DFT results

[GGA-PBEsol] RhBiSe (P213), Ru substituting for Rh, 1 in 8 (remark: doubtful): substitutional energy = 0.97 eV
[rev-vdW-DF2] Cd2Sn2P3Sb (C2), substitutional selenium on the phosphorus site (SeP) (site 2 of 2), 1 in every 12 substituted (remark: doubtful: it includes the strain energy of another functional's geometry): substitutional energy = -0.27 eV
[r²SCAN] Hf3Ta2S3Se7 (P3m1), substitutional arsenic on the sulfur site (AsS) (site 2 of 3), 1 in every 9 substituted (remark: doubtful: it includes the strain energy of another functional's geometry): substitutional energy = 2.63 eV
[MACE-MPA-0 (machine-learned potential)] Al6P2As3Sb (P3m1), substitutional sulfur on the arsenic site (SAs) (site 3 of 3), 1 in every 9 substituted: substitutional energy = -0.68 eV
[HSE] alpha′-Ag3In (Pm-3m), As substituting for In, 1 in 8: substitutional energy = 0.60 eV
[OFR2] UOs2Si2 (Fmmm), Bi substituting for Si, 1 in 16 (remark: doubtful: it includes the strain energy of another functional's geometry): substitutional energy = 3.62 eV
[HSE] cubic Laves phase LaAl2 (Fd-3m), In substituting for Al, 1 in 16: substitutional energy = 0.02 eV
[r²SCAN] MgCu4Sn (F-43m), substitutional lead on the tin site (PbSn), 1 in every 4 substituted: substitutional energy = 0.59 eV
[HSE] Hg2ZnS2Se (Cm), Te substituting for S (site 4 of 4), 1 in 12 (remark: doubtful: it includes the strain energy of another functional's geometry): substitutional energy = 0.38 eV
[GGA-PBEsol] Ti6Ga2C (P-62m), substitutional niobium on the titanium site (NbTi) (14-fold site), 1 in every 18 substituted: substitutional energy = 0.33 eV
[SevenNet-0 (machine-learned potential)] V4ZnGeC2 (P-6m2), substitutional sulfur on the carbon site (S_C), 1 in every 8 substituted: substitutional energy = 0.42 eV
[r²SCAN] YScPt2 (P21/m), substitutional palladium on the platinum site (PdPt) (10-fold site), 1 in every 16 substituted: substitutional energy = 0.81 eV